DFT results

Formula, Symmetry, System, Method, Remark, Surface energy [J/m2]
Sc5NO5, C2/m, "(100) surface plane, 14.0 Å thick layer", DFT-PBEsol, -, 2.6
YTi2Co2 intermetallic, I4/mmm, "(100) surface plane, 4.1 Å thick layer", HISS, doubtful: it includes the strain energy of another functional's geometry, 1.6
LaSeCl, Pnma, "(100) surface plane, 7.5 Å thick layer", r²SCAN+SOC, doubtful: it includes the strain energy of another functional's geometry, 0.7
WMnFeAl, F-43m, "(110) surface, 4.1 Å film", DFT-HSE06, doubtful: it includes the strain energy of another functional's geometry, 1.9